DFT results

Calculations on the reaction intermediate for Si–O bond cleavage by F⁻ in Si(OSiH<sub>3</sub>)<sub>2</sub>(OH)-OH (SiO<sub>2</sub> cluster model) in aqueous solution (3 further explicit waters, etchant at 1 mol/L, associative path; at this point: adduct) with B3LYP-D4/C-PCM yield a r(Si–O_leaving) of 1.688 angstrom, an internuclear separation R(Si–F) of the new bond of 1.767 angstrom and an angle between the newly formed bond and the leaving-group bond of 89 degrees.
With B3LYP-D4/C-PCM, we obtain for the first transition state in the aqueous cleavage of the Si-O bond of Si(OSiH3)2F-OSiH3 (a cluster model of SiO2) by HF with H3O⁺ (3 further explicit waters, etchant at 1 mol/L, its parts already together, associative path; at this point: Si-F forms and H transfer) a r(Si–O_leaving) of 1.621 angstrom, a magnitude of the imaginary frequency ν‡ of 184 cm^-1, a Si···F distance for the bond being formed of 2.136 angstrom and an attack angle relative to the bond to the leaving group of 83 degrees.